Calculated properties

| crystal | symmetry | system | method | remark | result |
|---|---|---|---|---|---|
| HfO3 | Cmcm | +0.5% biaxial strain in the (010) plane | HSE06+D3(BJ) | - | computed minimum direct energy gap 5.532 eV; median photon energy hν for optical transitions 11.92 eV |
| Cs3Cl2Br | P-6m2, No. 187 | uniaxial ε_[0001] = +1.6%, ε⊥ = 0 | PET-OMat-S (machine-learned potential) | - | E_strained − E_unstrained 0.834 meV atom⁻¹; uniaxial stress σ (positive in tension) 0.365 GPa |
| WMoCo | Imm2, No. 44 | - | HSE | - | lowest q = 0 optical phonon frequency ν_opt (minus sign if imaginary) -45.41 1/cm |
| Cd4MnPd5 | P4/mmm, No. 123 | - | GGA-PBEsol | not the ground state | net magnetic moment μ 0.43 μB per atom |
| Fe3Co3Pd2 | Fmmm, No. 69 | - | GGA-PBEsol | - | electronic DOS in a window of about ±0.2 eV centered on the Fermi energy 0.879 states/eV per atom; degree of spin polarisation around EF -65.13 %; largest atomic spin magnetic moment 2.769 Bohr magnetons |
| ZrTa3O6 | R-3 | - | MACE-MPA-0 (machine-learned potential) | - | isotropic shear modulus μ (Hill approximation) 45.43 GPa; VRH Young's modulus 121.7 GPa; single-crystal elastic constant C11 174.1 GPa; single-crystal elastic constant C12 92.59 GPa; single-crystal elastic constant C13 102.4 GPa; single-crystal elastic constant C33 198.2 GPa |
| Al7P2As3Sb2 | R3m, No. 160 | - | r²SCAN | - | computed E_gap 0.68 eV |
| SnGeSSe3 | P3m1 | +2.4% biaxial strain in the (0001) plane, other dimensions held | BEEF-vdW | - | E_strained − E_unstrained 10.54 meV atom⁻¹; ⟨σ∥⟩ (tension positive) 2.525 GPa |
| YSc2Ga2N5 | I4/mmm | - | PET-OMat-S (machine-learned potential) | - | average volume per atom 11.8 A^3/atom |
| Ti2NbMo5 | I4/mmm, No. 139 | - | GGA-PBEsol | - | computed E_gap 0.00 eV |
| Hf2FePdP2 | P-4m2, No. 115 | - | TPSS | - | conduction-band effective mass 0.33 m₀ |
| LiHfRhGe | F-43m, No. 216 | - | TASK | - | mh* (harmonic average over directions) 0.482 m₀ |
| La2CuN3 | Immm, No. 71 | - | GGA-PBEsol | - | cell parameter a 3.606 Å; length of lattice vector b 3.894 Å; lattice parameter c 12.48 Å; density ρ 7.266 g/cm³; mean distance to the closest neighbouring atom 2.118 Å |
| Zr2OsSi2 | C2/m | on the lattice of Zr2FeSi2 | HSE03 | - | computed E_gap 0.00 eV |
| RuNi5 | Amm2, No. 38 | +2.4% (010) biaxial strain | r²SCAN | - | computed E_gap 0.00 eV |
| HfVF6 | Fm-3m | - | GGA-PBEsol | - | isotropic shear modulus μ (Hill approximation) 36.18 GPa; VRH Young's modulus 95.53 GPa; single-crystal elastic constant C11 238.7 GPa; single-crystal elastic constant C12 13.40 GPa; single-crystal elastic constant C44 12.70 GPa; largest atomic spin magnetic moment 2.619 Bohr magnetons |